When a surface Mg atom (bonded to 5 O, and to F of the adsorbate; level with the adsorbate-free surface's top heavy atom; one of 2 alike) beside intact adsorbed BF3 on bare MgO(100) (coverage 0.71 per nm²) is calculated with r2SCAN ΔSCF on r2SCAN+rVV10 geometries (remark: its lab check passed, but had no case like this; its calibration, in a metal, may not carry over), the core-level Mg 2p3/2 binding energy (from the vacuum level of the adsorbate-free surface, calibrated to one measured line) is 53.96 eV.